Simulation summary

formula; case; theory; remark; result
amorphous SiBCN with 8 at.% H (Si28B24N54C8H10 model); one NH3 molecule; transition-state theory on rev-vdW-DF2 on r2SCAN+rVV10 geometries; "not checked against measurements; the glass is a bond-switching model; for the intact gas, which may also react with the glass; uncertain by an order of magnitude or more; a real film may be far more permeable; in some cells the gas only turns or shifts at the saddle, or the barrier is only a lower bound for its path, or a lower path may be missing, or counted from a lower form of the glass"; "dilute-gas permeability at 200 °C (log10 of the value in mol/(m s Pa), median of 5 cells) -24.2; dilute-gas permeability at 400 °C (log10 of the value in mol/(m s Pa), median of 5 cells) -21.6"
the reaction SiH3CH2CHCH2* → SiH2CH2CHCH2* + H* on Si-terminated CoSi2(111); -; rev-vdW-DF2; -; "Si-H bond length in the transition state (breaking bond) 1.72 Å; imaginary frequency of the transition state (magnitude, rigid slab) 427 cm-1; q_Bader(ads) at the TS -0.92 e; zero-point energy correction to the forward activation energy -0.08 eV"
12.3 N atoms/nm² at the interface between MnP-type NiSi(010) and MnP-type NiSi(010); listed from the bottom up, close-packed rows parallel; RPBE; "the same calculation in r2SCAN missed its lab check; an idealized interface; the parted faces rebuild; a lower structure may exist"; work of separation along the weakest cleavage plane 1.32 J/m2
a-In-Zn-O (cation ratio In:Zn = 1:3); "O atom (bonded to 4 Zn; 3.09 Å from the defect) at an O vacancy holding one H (charge +1; as H on metal; the missing O was bonded to 2 In and 1 Zn; nearest metals Zn at 1.8 Å, In at 2.1 Å, Zn at 2.7 Å, In at 2.7 Å and Zn at 2.9 Å)"; LAK on r2SCAN geometries; "such values missed their lab check; a learned potential made the glass; includes a lasting rearrangement of the glass"; electric quadrupole coupling constant C_Q of the O-17 nucleus 1.26 MHz